With optB88-vdW, we obtain for the (101) tetragonal Au1 Pt1 W1 surface (space group P4/nmm, no. 129) (d_slab = 8.1 Å) a density of states within about 0.2 eV of the Fermi energy of 0.634 states/eV per atom.

With PBEsol, we obtain for the (100) surface of SrAg2GeSi (space group I4mm) (6.6 Å film) a density of states within about 0.2 eV of the Fermi energy of 0.411 states/eV per atom.

Calculations on tetragonal Ge1 S1 Y1 (space group P4/nmm, no. 129) with optB86b-vdW yield a density of states within about 0.2 eV of the Fermi energy of 0.348 states/eV per atom.

Calculations on the (0001) trigonal Ir2 Sn2 Zn1 surface (space group P-3m1, no. 164) (d_slab = 11.0 Å) with r2SCAN+rVV10 yield a density of states within about 0.2 eV of the Fermi energy of 0.360 states/eV per atom.